{"compound": "LaRhZn2", "space_group": "Pnma", "system": "no spin", "method": "r2SCAN meta-GGA", "incompressibility [GPa]": 86}